{"compound": "ThCr2Si2-type Co2PrSi2", "method": "DFT-r2SCAN", "mean Pr Bader volume [Å3]": 18.6, "mean Co Bader volume [Å3]": 14.0, "mean Si Bader volume [Å3]": 16.0}
{"compound": "CuFe2Zr6", "space_group": "Immm", "method": "DFT-r2SCAN", "mean Zr Bader volume [Å3]": 18.4, "mean Fe Bader volume [Å3]": 20.1, "mean Cu Bader volume [Å3]": 22.8}
{"compound": "(H3O)SbBr6·2H2O", "space_group": "P21/c", "method": "r2SCAN+rVV10", "mean Sb Bader volume [Å3]": 15.1, "mean O Bader volume [Å3]": 18.0, "mean H Bader volume [Å3]": 2.0, "mean Br Bader volume [Å3]": 35.9}
{"compound": "Ga3NiSr2", "space_group": "Pmm2", "method": "DFT-r2SCAN", "mean Sr Bader volume [Å3]": 20.5, "mean Ni Bader volume [Å3]": 23.9, "mean Ga Bader volume [Å3]": 27.1}